Calculated properties

bare NiSi(010), in the setting Pnma, whose b is the shortest axis, Cl atom (in Cl3Si; bonded to Si, and to Ni of the surface) of reacted SiCl4 (split into Cl3Si (on Ni and Si) and Cl (on Si)), coverage 0.89 per nm² / r²SCAN ΔSCF on r²SCAN+rVV10 geometries (remark: its lab check passed, but had no case like this; the thin slab distorts; the surface is metastable, as it has a lower form; other products may be lower) / Cl 2p3/2 BE (vs. EF, one-point calibration to experiment): 199.55 eV
(100)-oriented HfF4 surface, reaction Hf(CH3COO)* + 3 F* → Hf vacancy + HfF3(CH3COO)(g) at a top Hf atom (originally bonded to 6 F), 1.52 nm² surface cell / RPBE//r²SCAN+rVV10 (remark: not checked against measurements) / E_des(etch product): 0.99 eV
Ta(NMe2)5 adsorbed on bare RuAl(110), molecular adsorbate, areal density 1.00 nm⁻² / r²SCAN+rVV10 (remark: at best metastable, as a reacted form is lower in r2SCAN+rVV10) / maximum change in C–N bond length upon adsorption: 0.027 Å
alpha-cristobalite SiO2 (101) surface carrying 4.9 × 10¹⁴ single silanols/cm², band of the antisymmetric Ru-C stretch of CH bonded to two C and Ru (mixed with the skeletal bend at CH bonded to two C and Ru; one mode per cell) at the reacting site after the step O-H* + Ru(EtCp)(dmpd) → O-Ru(EtCp)* + Hdmpd (dmpd = 2,4-dimethylpentadienyl), cell area 1.6 nm² / PBEsol (remark: not checked against measurements; the product may have lower forms; rough, from few k-points) / in-plane infrared intensity Ix + Iy per cell: 1.2 km/mol
Ru(10-15) with adsorbed B2 / RPBE//rev-vdW-DF2 (remark: the same calculation in rev-vdW-DF2 missed its lab check; some starts fell apart, so it may be short-lived) / formation energy relative to BH3(g) and H2(g): -2.33 eV
a-InGaZnO4 (low density, 5.53 g/cc), O atom (bonded to 2 In and 1 Ga; to 3 In and 1 Ga without the defect; 3.33 Å from the defect) at an O vacancy holding one H (charge -1; as H on metal; the missing O was bonded to 3 In and 1 Ga; nearest metals Ga at 1.9 Å, In at 2.6 Å, In at 2.7 Å, In at 3.1 Å and Ga at 3.2 Å) / r²SCAN (remark: not checked against measurements; a learned potential made the glass; metals trap two of the electrons, and in HSE06 such forms are almost never as stable as charge +1; includes a lasting rearrangement of the glass; without the cell's charged background, about 0.2 eV higher per unit of positive charge; with the core hole its sign may differ) / O 1s binding energy shift in the initial-state approximation, relative to the O mean in the pristine film: -0.39 eV / initial-state O 1s core-level binding energy shift relative to the same atom in the defect-free structure: -0.39 eV
diamond cubic silicon, interstitial Fe paired with a substitutional Ga atom (Fe_i–Ga_Si), charge +1, spin 2, about Cs symmetry, nucleus: Si with 3 Si at 2.35 to 2.37 Å, 1 Ga at 2.44 Å and 1 Fe at 2.81 Å, 2.81 Å from the atom with the most spin / DD-PBE0 on HSE06 geometries / Voronoi spin population of the atom: 0.034 electrons
H2O adsorbed on fluorinated bixbyite Y2O3(111), with 3.1 bridging F per nm², coverage 0.52 per nm², intact / RPA@PBEsol//r²SCAN+rVV10 (remark: not checked against measurements) / E_slab+ads − E_slab − E_ads,free: -1.00 eV